| crystal | system | method | remark | s-like net spin within the atom's PAW radius [electrons] | on-site p spin magnetisation within the PAW radius [electrons] | atomic d spin population ρd within the PAW radius [electrons] |
|---|---|---|---|---|---|---|
| amorphous-phase InGaZnO₄ | In atom (neighbours O at 2.05, 2.05, 2.06, 2.18 and 2.34 Å; nearest metal Ga at 3.10 Å; 2.48 Å from the defect) at an O vacancy holding one H (charge 0; as H on metal; the missing O was bonded to 2 In and 1 Ga; nearest metals Ga at 2.1 Å, Ga at 2.3 Å, In at 2.5 Å, In at 2.7 Å and In at 3.4 Å) | HSE06 on r2SCAN geometries | a learned potential made the glass; it may ionize in a larger cell; this form is never the stable one in HSE06 | 0.004 | 0.002 | 0.001 |